First-principles data

| Formula | Space group | Case | Theory | Remark | Calculated band gap [eV] | experiment |
|---|---|---|---|---|---|---|
| cubic ScPdAs | F-43m | - | v2-sregTM | - | 0.45 | - |
| BaPtBiO6 | P312 | - | HSE06 | - | 0.00 | - |
| monoclinic AsTeS | C2/m | - | TPSSh | - | 0.77 | - |
| Pt4NbV3 | I4/mmm | on the lattice of Co4NbV3 | HSE06 | - | 0.00 | - |
| rhombohedral Hg2Zn3Se4Te | R3m | (0001) in-plane biaxial strain of +1%, no out-of-plane cell relaxation | PBEsol | - | 0.00 | - |
| tetragonal Nb3Ru4Al | I4/mmm | - | r2SCAN+SOC | - | 0.00 | - |
| orthorhombic Al3B2As5 | Imm2 | - | evGW0@PBEsol | - | 1.46 | - |
| trigonal MgCd5Se4Te2 | P31m | - | B3PW91 | - | 1.92 | - |
| monoclinic Si | C2/m | pressure: 1 GPa | LDA | - | 0.15 | Si (crystalline, Fd-3m) at ambient pressure: band gap = 1.1 eV |
| 3R-MoTe2 | R3m | - | MGGAC | - | 0.96 | MoTe2 (2H): band gap = 1.0 eV (approximate value) |
| CsPbBr3 | I4/mcm | - | HISS | - | 2.68 | - |
| SiSe2 | I-42d | - | HSE06 | - | 3.42 | SiSe2 (phase not stated): band gap = 2.4 eV |
| tetragonal LaRuGeN | P4/nmm | - | HSE06 | - | 0.00 | - |
| tetragonal Cu2CrS4 | P-42m | (001) biaxial strain, ε = +1% | rVV10 | - | 0.21 | - |
| orthorhombic Cu3Ni3Sn2 | Fmmm | - | HISS+SOC | doubtful: it relaxed to a cell whose proportions differ from the given one's by over 8% | 0.00 | - |
| monoclinic Li3Tl2Br5 | C2/m | (001) biaxial strain, ε = -0.5% | optB88-vdW | - | 3.06 | - |